Calculated properties

Crystal, System, Method, Remark, Result
amorphous Si3N4 slab terminated by NH2 (4.3 nm⁻²) and NH (4.3 nm⁻²), "F atom (bonded to Si of the surface) of reacted hexafluorobutadiene (split into C4F5 (on N) and F (on Si)), at a coverage of 0.86/nm²", r2SCAN ΔSCF on r2SCAN+rVV10 geometries, "not checked against measurements; one small patch, and a learned potential made the glass; the surface is metastable, as it has a lower form; other products may be lower", "core-level F 1s binding-energy shift (relative to F bonded to C in gaseous C4F6, F-C 1.31 Å) -5.07 eV; initial-state part of the F 1s shift (relative to F bonded to C in gaseous C4F6, F-C 1.31 Å) -3.72 eV; final-state (screening) part of the F 1s shift (relative to F bonded to C in gaseous C4F6, F-C 1.31 Å) -1.35 eV"
bare monoclinic HfO2(-111), "F atom (in F4Ta; bonded to Ta, and to Hf of the surface; F-Ta 2.13 Å, F-surface Hf 2.08 Å) of reacted TaF5 (split into F4Ta (on Hf and O) and F (on Hf)), coverage 0.76 per nm²", HSE06 ΔSCF on r2SCAN+rVV10 geometries, not checked against measurements; other products may be lower, "core-level F 1s binding-energy shift (relative to F bonded to Ta in gaseous TaF5, a mean over 5 such atoms) -2.81 eV"
adsorbate-free hexagonal La2O3(0001), "F atom (bonded to 2 La of the surface) of reacted ClF3 (split into ClF (on La) and 2 × F (on La)), at a coverage of 0.83/nm²", HSE06 ΔSCF on r2SCAN+rVV10 geometries, "not checked against measurements; other products may be lower; a little less sure, as it converged slowly", "core-level F 1s binding-energy shift (relative to F bonded to Cl in gaseous ClF3, a mean over 3 such atoms) -4.63 eV"
bare (0001) surface of α-Al2O3, "F atom (bonded to C; one of 2 alike) of intact adsorbed CF2, at a coverage of 0.73/nm²", PBEsol ΔSCF on r2SCAN+rVV10 geometries, "not checked against measurements; at best metastable, as a reacted form is lower; less sure, as electrons probably drifted into a level that the hole pulls down", core-level F 1s binding-energy shift (relative to F bonded to C in gaseous CF2) -1.99 eV